According to r²SCAN, YCo3Si7 (space group R-3c, No. 167) has a mean interband ε2 from 800 to 2500 nm of 19.
According to r²SCAN, LaMgIrGe2 (space group I-4m2) has a quadrupole coupling size (Mg) of 1.85 MHz, a highest NQR line (Mg) of 0.554 MHz, a field gradient Vzz (Ge) of 7.71 ×10²¹ V/m², a field gradient's asymmetry (Ge) of 0.78, a quadrupole coupling size (Ge) of 36.5 MHz and a highest NQR line (Ge) of 5.77 MHz.
According to r²SCAN, Mn2Pd3Au4 (space group C2/m, No. 12) has a sizes of spin moments (with spin-orbit coupling, Mn) of 4.21 μB.
At the r²SCAN level, KLiU2S5 (space group I4/mcm, No. 140) shows a volume of 22.7 Å³ per atom.
According to r²SCAN, SrRh3 (space group R-3m, No. 166) has a shear modulus of 38.6 GPa, a Young's modulus of 105 GPa, a Poisson ratio of 0.36, a density of 9.01 g/cm³, a hydrostatic bulk modulus of 127 GPa and a universal anisotropy index of 1.9.
According to r²SCAN, GaTi2V2S8 (space group Imm2, No. 44) has a bulk over shear modulus of 1.72, a longitudinal sound speed of 5.93 km/s, a transverse sound speed of 3.40 km/s, a mean sound speed of 3.77 km/s, a Debye temperature of 423 K and a minimum lattice thermal conductivity of 1.0 W/(m K).
According to r²SCAN, LiRhTiO4 (space group Imma, No. 74) has an energy above hull of 0.0 meV/atom, a cohesive energy of 5.56 eV/atom and a density of 4.98 g/cm³. Measurements on LiRhTiO4 (spinel, Fd-3m) find a density of 4.94 g/cm³ (X-ray).
At the r2SCAN+rVV10 level, Ba3AcSb3 (space group Cc, No. 9) shows a band centre from the valence band top (filled shells, Sb 5s) of -8.03 eV, an electrons per atom (filled shells, Sb 5p) of 4.6 and a band centre from the valence band top (filled shells, Sb 5p) of -1.23 eV.
At the r2SCAN shifted to the HSE06 gap level, K2YIO6 (space group Fm-3m, No. 225) shows a refractive index at long wavelengths of 1.81, an electronic permittivity of 3.26, a refractive index at 589 nm of 1.83, a Abbe number of 47, an onset of direct absorption at 1 per μm of 5.55 eV and a calculated onset above band gap of 1.30 eV.
According to r2SCAN+U, Mg14FeAlO16 (space group Pmmm) has a mean Bader charge (Mg) of 1.74 e, a mean Bader charge (Fe) of 0.74 e, a mean Bader charge (Al) of 2.57 e and a mean Bader charge (O) of -1.73 e.
At the r²SCAN level, La3Cu2Sn7 (space group Cmmm, No. 65) shows an absorption of a small sphere in water (400 to 700 nm) of 14 μm²/μm³ and an absorption of a small sphere in water (700 to 1350 nm) of 4.1 μm²/μm³.
According to r²SCAN, Ca2Pt4AuGa3 (space group P-4m2, No. 115) has a mean Bader basin volume (Ca) of 13.4 Å³, a mean Bader basin volume (Pt) of 24.4 Å³, a mean Bader basin volume (Au) of 21.8 Å³ and a mean Bader basin volume (Ga) of 14.4 Å³.
At the r²SCAN level, LiPd6Bi (space group P4/mmm, No. 123) shows a field gradient Vzz (Li) of -0.02 ×10²¹ V/m², a field gradient Vzz (Bi) of 8.23 ×10²¹ V/m², a field gradient's asymmetry (Bi) of 0.00, a quadrupole coupling size (Bi) of 84.0 MHz and a highest NQR line (Bi) of 14.0 MHz.
According to r²SCAN, RbH3P2O6 (space group P-1) has a bulk over shear modulus of 2.20, a longitudinal sound speed of 3.63 km/s, a transverse sound speed of 1.93 km/s, a mean sound speed of 2.16 km/s, a Debye temperature of 271 K and a minimum lattice thermal conductivity of 0.74 W/(m K).
According to r²SCAN, NbFeNiRu (space group Pmmm) has a field gradient Vzz (Nb) of 0.31 ×10²¹ V/m², a field gradient's asymmetry (Nb) of 0.33, a quadrupole coupling size (Nb) of 2.38 MHz, a highest NQR line (Nb) of 0.393 MHz, a field gradient Vzz (Fe) of 4.95 ×10²¹ V/m² and a field gradient's asymmetry (Fe) of 0.98.
At the r²SCAN level, Tl2SrZnF6 (space group C2/m, No. 12) shows a volume of 16.8 Å³ per atom.